YRhBi2 [P4/nmm], neutral Y vacancy, 32-atom cell; HSE06; density of states within about 0.4 eV of the Fermi level 0.521 states/eV per atom
RuRh<sub>2</sub> [I4/mmm, #139]; r2SCAN+SOC; volume 13.7 Å³/atom
SrHgSn [Cmc2<sub>1</sub>, #36]; vdW-DF3-opt1; density of states within about 0.4 eV of the Fermi level 0.181 states/eV per atom
Ti<sub>4</sub>Co<sub>5</sub>Ir<sub>3</sub> [Pm, #6]; MACE-MPA-0 (machine-learned potential) (remark: doubtful: it relaxed to a cell whose proportions differ from the given one's by over 8%); formation energy -0.46 eV/atom
molybdenum ditelluride [P-6m2, #187], nanosheet, 2-layer; EV93; ionization potential 4.45 eV [experiment: MoTe2 (P63/mmc): ionisation energy = 4.9 eV ((0001) face, photoemission)]
Mg<sub>3</sub>La<sub>2</sub>Pd<sub>2</sub>(100) surface [C2/m, #12], 9.6 Å thick; HSE06; density of states within about 0.2 eV of the Fermi level 0.555 states/eV per atom
Pd2Sn4Sb [R-3m], Ag substituting for Pd, 1 in 8; optB88-vdW; density of states within about 0.4 eV of the Fermi level 0.463 states/eV per atom
Cu11In9 [P2/m], Zn substituting for In (site 1 of 5), 1 in 18; PBEsol; substitution energy -0.27 eV
BaGa<sub>3</sub>Al, (100) thin film, slab thickness of about 11 Å; HSE06; work function 3.55 eV
TaNb5V2C4 [Pm], neutral Ta-on-Nb antisite (site 1 of 5), 24-atom cell; HSE06; density of states within about 0.4 eV of the Fermi level 0.289 states/eV per atom
KRbSn<sub>2</sub>O<sub>3</sub> [R-3m, #166]; PBEsol; volume 22.0 Å³/atom
Rb2AgNbSe4 [Fddd], (100) surface, 6.0 Å film; r²SCAN; electron affinity 3.48 eV
Au2HgSiSTe2Se [Cm]; PBEsol (remark: doubtful: the cell and its end members may not have kept one structure); energy of mixing from Au2HgSiSSe3 and Au2HgSiSTe3 in the Cm structure 6.464 meV/atom
LuYO4 [Cm]; r2SCAN+D3(BJ)-ATM (remark: doubtful); electron effective mass 4.34 m_e
Hf<sub>2</sub>Zr<sub>3</sub>S<sub>7</sub>Se<sub>3</sub> [Cm, #8], nanosheet, number of layers: 1; rVV10; hole mass (harmonic mean over directions) 0.229 m_e
Pd<sub>2</sub>AuZn<sub>6</sub>(10-10) surface [P-62m, #189], 6.4 Å thick; r²SCAN; work function 4.59 eV